Computed values

Task: estimate the DFT (r2SCAN) result for B substituting for Si (site 1 of 3) in Si3C (Imm2) (8.33% B).
Answer: unit-cell parameter a 3.260 Å, b-axis lattice constant 11.45 Å, lattice constant c 6.006 Å, average distance from the impurity site to its closest neighbour 1.703 Å and relative change in mean atomic volume -5.782 %

Q: What does DFT (PBE) give for the (100) surface of Cu2Pd5 (#12) (10.9 Å thin film)?
A: The specific surface energy is 1.51 J m⁻².

Q: What does PET-OMat-S (machine-learned potential) give for Ti2TaNbRu8Al4 (I4/mmm)?
A: The bulk elastic modulus is 215 GPa.

Q: What does MACE-MPA-0 (machine-learned potential) give for CrFeRh2 (#47)?
A: The E_form is -0.06 eV per atom.